Calculated properties

amorphous SiO2 with 4.1 OH/nm², band of the N-C stretch of CH3 bonded to N (mixed with the C-C stretch of CH3 bonded to C; the 3rd highest in wavenumber of 3 such; 2 modes per cell) at the reacting site after the step O-H* + Hf(NEtMe)4 → O-Hf(NEtMe)3* + HNEtMe, 1.5 nm² cell by r2SCAN+rVV10 (remark: one small patch, and a learned potential made the glass; the product may have lower forms) => relative weight of the specified vibration in the band 28 %
Si(100)-(2×1):H,NH2 (one of each per dimer, NH2 at the same end of every dimer in a row), band of the antisymmetric deformation of CH3 bonded to C (mixed with the antisymmetric deformation of CH3 bonded to N; scissor of CH2 bonded to C and N; 7 modes per cell) at the reacting site after the step N-H* + Hf(NEtMe)4 → N-Hf(NEtMe)3* + HNEtMe, 1.2 nm² cell by r2SCAN+rVV10 (remark: the product may have lower forms) => relative weight of the specified vibration in the band 61 %
O/Ru(0001) at θ = 1/4 ML, hcp hollow sites, (2×2), band of the bend of CH bonded to two C and Ru (mixed with the C-C stretch of CH bonded to two C and Ru; the 4th highest in wavenumber of 7 such; 6 modes per cell) at the reacting site after the step RuCp2 → Ru(C5H5)* + C5H5*, 1.0 nm² cell by r2SCAN+rVV10 (remark: the product may have lower forms) => relative weight of the specified vibration in the band 70 %
(0001)-oriented β-Si3N4 with 6.0 NH2 and 6.0 NH surface species per nm², band of the rock of NH2 bonded to Mo (one mode per cell) at the reacting site after the step N-MoF5* + NH3 → N-MoF4(NH2)* + HF (earlier: MoF6 binds at N-H and loses F as HF; one surface proton had also moved), 1.5 nm² cell by r2SCAN+rVV10 (remark: the product may have lower forms) => relative weight of the specified vibration in the band 73 %
bare Mo(110), band of the skeletal bend at N bonded to two C and two Mo (mixed with the rock of CH3 bonded to N; the higher in wavenumber of 2 such; one mode per cell) at the reacting site after the step SiMe3(NMe2) → SiMe3* + NMe2*, 1.1 nm² cell by r2SCAN+rVV10 (remark: the product may have lower forms) => relative weight of the specified vibration in the band 50 %
hydroxylated α-Al2O3(0001) surface with 15.3 bridging OH groups per nm², band of the bend of OH bonded to two Al (mixed with the bend of OH bonded to two Al and Mo; the highest in wavenumber of 7 such; one mode per cell) at the reacting site before the step O-H* + (O)2MoF4* → (O)3MoF3* + HF (earlier: MoF6 binds at O-H and loses F as HF, then the grafted group loses F as HF to another O-H), 1.4 nm² cell by r2SCAN+rVV10 => relative weight of the specified vibration in the band 77 %